Computed values

NbP2 (niobium diphosphide) (#12), (1 0 -1) surface / r²SCAN / electron work function: 5.32 eV
Zn2SnO4 (P4322) / r²SCAN / formation enthalpy: -1.73 eV atom⁻¹
smithsonite (ZnCO3) (R-3c) / G0W0 from r2SCAN / calculated QP gap at the G0W0 level: 6.98 eV
Ag2MgGeO4 (I-4) / r²SCAN / rigidity modulus: 12 GPa / Young modulus: 35 GPa
Ti2Rh5Ga (Pbam), (201) surface / r²SCAN / electron work function: 4.74 eV
Mn31AuN32 (I4/mmm) / r²SCAN / cell volume per atom: 9.3 Å³/atom
Zn2SiSe4 (#121) / r2SCAN+rVV10 / formation enthalpy: -0.68 eV atom⁻¹
Sn7Ge16WO48 (#5) / r²SCAN / cell volume per atom: 13.3 Å³/atom
MnCo3Ge2 (P-3m1), (0001) surface, slab: large / r²SCAN / E_ads(H) from r2SCAN: 0.19 eV / E_ads(N) from r2SCAN: 0.45 eV / r²SCAN adsorption energy difference ΔE_H* − ΔE_N*: -0.26 eV
hafnium zinc nitride (Hf4ZnN2) (#166) / r2SCAN+rVV10 / cell volume per atom: 15.3 Å³/atom
intermetallic Sc3Rh2In3 (#63) / r²SCAN / formation enthalpy: -0.64 eV atom⁻¹
ordered W0.6875Mo0.3125 (#6), C interstitial defect (C_i) / r²SCAN / Eb of one added C atom: -1.82 eV / V(host + one C atom) − V(host): 8.2 Å^3 / change in total magnetic moment of the cell on adding one C atom: 0.00 μ_B
uranium niobium carbide (UNbC2) (#166) / r²SCAN / net magnetization: 0.00 μ_B/atom
zircon erbium orthovanadate / r²SCAN / density: 6.03 g/cc / E_hull (compound itself excluded from the hull): -158 meV/atom
Ca3Ga3N5 (P-1), (10-1) surface / r²SCAN / surface formation energy: 1.02 J/m²
GeI2F2 (#15) / an optimally tuned hybrid (PBE-based, with a spin-orbit correction) / calculated difference between the minimum direct gap and the fundamental gap with the optimally tuned hybrid functional: 0.00 eV